First-principles data

Formula  Space group  System  Functional  Result
Ni4Nb  No. 74  (001) facet, 18.3 Å thick film  PBEsol  density of states within about 0.2 eV of the Fermi energy 0.682 states/eV per atom
PtV8  -  (101)-cut slab, t_film ≈ 11 Å, surface ∥ parent {310}_cubic  PBEsol  density of states within about 0.2 eV of the Fermi energy 1.112 states/eV per atom
VTi3C3  No. 63  (001) facet, 10.8 Å thick film  MS0  density of states within about 0.2 eV of the Fermi energy 0.465 states/eV per atom
dibarium nitride  No. 166  -  r2SCAN  density of states within about 0.2 eV of the Fermi energy 0.557 states/eV per atom; average v_F 3.013 10⁵ m/s
Al4CuPdCa2  No. 38  (010) facet, 6.2 Å thick film  PBEsol  density of states within about 0.2 eV of the Fermi energy 0.717 states/eV per atom
CmAs  No. 225  (001) facet, 14.5 Å thick film  HSE06  density of states within about 0.2 eV of the Fermi energy 0.065 states/eV per atom; DOS spin polarization near E_F 91.37 %; largest local magnetic moment (spin contribution) 6.816 Bohr magnetons
Al3NiRh2Zr2Hf  No. 38  -  vdW-DF3-opt1  density of states within about 0.2 eV of the Fermi energy 0.534 states/eV per atom
Al3Nb5  -  (101)-cut slab, ≈11 Å thick, Nb → Ta substitution at the outermost Nb sites  PBEsol  density of states within about 0.2 eV of the Fermi energy 0.902 states/eV per atom